Computed values

Crystal, Space group, Case, Theory, Remark, Result
polar orthorhombic hafnium oxide, Pca21, "zirconium replacing hafnium, charge -1, spin 1/2, about C1 symmetry, nucleus: O with 3 Hf at 2.03 to 2.16 Å, 3.54 Å from the atom with the most spin", DD-PBE0 on HSE06 geometries, the electron may be partly the host's own, isotropic hyperfine parameter a for ¹⁷O -21.7 MHz; ¹⁷O dipolar hyperfine coupling T (A∥ = a_iso + 2T) -3.81 MHz; oxygen-17 quadrupole coupling constant (QCC) 1.81 MHz; atomic spin population (Voronoi partitioning) 0.055 electrons
monoclinic zirconia, P21/c, "niobium replacing zirconium neighboring scandium replacing zirconium, charge -1, spin 1/2, about C1 symmetry, nucleus: O with 1 Nb at 2.04 Å and 2 Zr at 2.05 to 2.18 Å, 2.04 Å from the atom with the most spin", hybrid DFT (HSE06), -, isotropic hyperfine parameter a for ¹⁷O 2.27 MHz; ¹⁷O dipolar hyperfine coupling T (A∥ = a_iso + 2T) -3.22 MHz; oxygen-17 quadrupole coupling constant (QCC) -1.37 MHz; EFG asymmetry (Vxx − Vyy)/Vzz 0.69; atomic spin population (Voronoi partitioning) 0.026 electrons; p-orbital spin population in the atom's PAW sphere 0.003 electrons
bixbyite indium oxide, Ia-3, "magnesium replacing indium neighboring molybdenum replacing indium, charge +1, spin 1/2, on the In site with 6 O at a mean 2.18 Å and the In site with 6 O at a mean 2.19 Å, about C1 symmetry, nucleus: O with 1 Mo at 1.94 Å and 3 In at 2.29 to 2.32 Å, 1.94 Å from the atom with the most spin", DD-PBE0 on HSE06 geometries, -, isotropic hyperfine parameter a for ¹⁷O -3.66 MHz; ¹⁷O dipolar hyperfine coupling T (A∥ = a_iso + 2T) -7.34 MHz; oxygen-17 quadrupole coupling constant (QCC) 2.75 MHz; atomic spin population (Voronoi partitioning) 0.047 electrons
HZO, Pc, "sulfur replacing oxygen, polar orthorhombic phase, Hf and Zr in alternate (001) planes, charge +1, spin 1/2, on the O site with 2 Hf and 1 Zr at a mean 2.11 Å, about C1 symmetry, nucleus: O with 2 Hf at 2.05 to 2.26 Å and 1 Zr at 2.17 Å, 2.74 Å from the atom with the most spin", hybrid DFT (HSE06), this charge is never the stable one, isotropic hyperfine parameter a for ¹⁷O -28.6 MHz; ¹⁷O dipolar hyperfine coupling T (A∥ = a_iso + 2T) -17.7 MHz; oxygen-17 quadrupole coupling constant (QCC) 2.09 MHz; EFG asymmetry (Vxx − Vyy)/Vzz 0.79; atomic spin population (Voronoi partitioning) 0.109 electrons; PAW-sphere s spin population of the atom 0.004 electrons
β-gallium oxide, C2/m, "iron replacing gallium neighboring a lithium interstitial defect, charge +1, spin 5/2, on the Ga site with 6 O at a mean 2.00 Å, about C1 symmetry, nucleus: O with 1 Li at 1.83 Å, 2 Ga at 1.87 to 2.04 Å and 1 Fe at 2.00 Å, 2.0 Å from the atom with the most spin", DD-PBE0 on HSE06 geometries, -, isotropic hyperfine parameter a for ¹⁷O -12.7 MHz; ¹⁷O dipolar hyperfine coupling T (A∥ = a_iso + 2T) -2.39 MHz; oxygen-17 quadrupole coupling constant (QCC) 4.35 MHz; atomic spin population (Voronoi partitioning) 0.106 electrons
α-Al2O3, R-3c, "Y on Al's site next to interstitial O, charge +1, spin 1/2, about C1 symmetry, nucleus: O with 3 Al at 1.85 to 1.98 Å and 1 Y at 2.31 Å, 3.34 Å from the atom with the most spin", r2SCAN on HSE06 geometries, in a test radical the isotropic part was over 25% off the all-electron value, isotropic hyperfine parameter a for ¹⁷O -15.8 MHz; ¹⁷O dipolar hyperfine coupling T (A∥ = a_iso + 2T) -10.6 MHz
anatase (titanium dioxide), -, "chromium replacing titanium, charge +1, spin 1/2, about Cs symmetry, nucleus: O with 2 Ti at 1.88 to 1.92 Å and 1 Cr at 2.07 Å, 2.07 Å from the atom with the most spin", hybrid DFT (HSE06), -, isotropic hyperfine parameter a for ¹⁷O -0.99 MHz; ¹⁷O dipolar hyperfine coupling T (A∥ = a_iso + 2T) -4.69 MHz; oxygen-17 quadrupole coupling constant (QCC) 2.30 MHz; EFG asymmetry (Vxx − Vyy)/Vzz 0.29; atomic spin population (Voronoi partitioning) 0.014 electrons; p-orbital spin population in the atom's PAW sphere 0.007 electrons
hafnon (hafnium silicate), -, "copper replacing hafnium, charge -2, spin 1/2, about C2v symmetry, nucleus: O with 1 Si at 1.63 Å and 2 Hf at 2.10 to 2.31 Å, 4.52 Å from the atom with the most spin, mean of 2 alike", r2SCAN on HSE06 geometries, in a test radical the isotropic part was over 25% off the all-electron value, isotropic hyperfine parameter a for ¹⁷O -2.49 MHz; ¹⁷O dipolar hyperfine coupling T (A∥ = a_iso + 2T) -0.97 MHz